Bi3Te2Se (space group P3m1), neutral Se-on-Te antisite (site 4 of 4), 36-atom cell, from the pure elements / r2SCAN+rVV10 (remark: doubtful: it includes the strain energy of another functional's geometry) / E_form: -0.34 eV
Ge3N4 (space group P31c), neutral Ge vacancy (site 2 of 2), 28-atom cell, N-rich / GGA-PBE (remark: doubtful: it includes the strain energy of another functional's geometry) / E_form: 8.08 eV
Ag2PdO2 (space group Immm), neutral antisite Ag on the Pd sublattice, 35-atom supercell, referenced to the pure elements / WC (remark: doubtful: it includes the strain energy of another functional's geometry) / E_form: 0.76 eV
Hf2S2TeSe (space group P3m1), neutral vacancy on the S sublattice (site 2 of 4), 36-atom supercell, referenced to the pure elements / PBE+D3(BJ) / E_form: 4.35 eV
HfGeO4 (space group I41/a), neutral Ge vacancy, 24-atom cell, from the pure elements / PET-OMat-S (machine-learned potential) / E_form: 10.44 eV
HgZnS2 (space group P3m1), neutral antisite Hg on the Zn sublattice, 36-atom supercell, referenced to the pure elements / LDA (remark: doubtful: it includes the strain energy of another functional's geometry) / E_form: 1.06 eV
low cristobalite (silicon dioxide), neutral vacancy on the O sublattice, supercell of 24 atoms, under oxygen-rich conditions / SevenNet-l3i5 (machine-learned potential) / E_form: 5.26 eV
layered LCO, neutral F interstitial, 28-atom supercell, referenced to the pure elements / GGA-PBEsol / E_form: 1.44 eV
InGa2P3 (space group P63mc), neutral In vacancy, 36-atom cell, from the pure elements / LDA (remark: doubtful: it includes the strain energy of another functional's geometry) / E_form: 3.74 eV
GeSi2C2Sn (space group P3m1), neutral vacancy on the Sn sublattice, 24-atom supercell, referenced to the pure elements / GGA-PBE / E_form: 3.59 eV
Zr4WC5 (space group R-3m), neutral Zr self-interstitial, 30-atom supercell, referenced to the pure elements / r²SCAN (remark: doubtful: it includes the strain energy of another functional's geometry) / E_form: 6.59 eV
Al3SbP2 (space group Cc), neutral antisite Sb on the Al sublattice (site 1 of 3), 36-atom supercell, referenced to the pure elements / PET-OMat-S (machine-learned potential) / E_form: 2.19 eV
δ′-NbN (space group P63/mmc), neutral N interstitial, 36-atom cell, Nb-rich / GGA-PBEsol / E_form: 6.75 eV
tetragonal rutile stannic oxide, neutral Li interstitial, supercell of 24 atoms, under oxygen-rich conditions / PBE+D3(BJ) (remark: doubtful: it includes the strain energy of another functional's geometry) / E_form: -1.26 eV
niobium phosphide (space group I4_1md), neutral Nb self-interstitial, supercell of 36 atoms, under phosphorus-rich conditions / GGA-PBE (remark: doubtful) / E_form: 6.97 eV
Sc2Ge2Te5 (space group P-3m1), neutral O interstitial, 36-atom supercell, referenced to the pure elements / SevenNet-l3i5 (machine-learned potential) (remark: doubtful: it includes the strain energy of another functional's geometry) / E_form: -1.43 eV
Na2Zn2O3 (space group P21/c), neutral O vacancy (3-fold site), 28-atom cell, from the pure elements / r²SCAN / E_form: 4.03 eV
BTO (space group Pm), neutral vacancy on the O sublattice (next to 2 Ti), 30-atom supercell, referenced to the pure elements / GGA-PBE / E_form: 5.40 eV
Pb3STe2 (space group I4/mmm), neutral vacancy on the Pb sublattice (next to 1 S and 5 Te), 30-atom supercell, referenced to the pure elements / GGA-PBEsol / E_form: 1.76 eV
TiWTaC3 (space group Pm), neutral vacancy on the Ta sublattice (site 1 of 2), 24-atom supercell, referenced to the pure elements / GGA-PBE / E_form: 4.30 eV
CdMgTe2 (space group P3m1), neutral vacancy on the Te sublattice (next to 3 Cd and 1 Mg), 36-atom supercell, referenced to the pure elements / r2SCAN+D3(BJ)-ATM (remark: doubtful: it includes the strain energy of another functional's geometry) / E_form: 3.08 eV
Ni2B (space group I4/mcm), neutral Ni vacancy, 24-atom cell, B-rich / GGA-PBE / E_form: 1.15 eV
CuPt-ordered InGaAs2 (space group R3m), neutral In-on-Ga antisite, 28-atom cell, from the pure elements / MS2 (remark: doubtful: it includes the strain energy of another functional's geometry) / E_form: 0.10 eV
HfTe2 (space group P-3m1), neutral Te vacancy, 27-atom cell, Hf-rich / LDA (remark: doubtful: it includes the strain energy of another functional's geometry) / E_form: 1.83 eV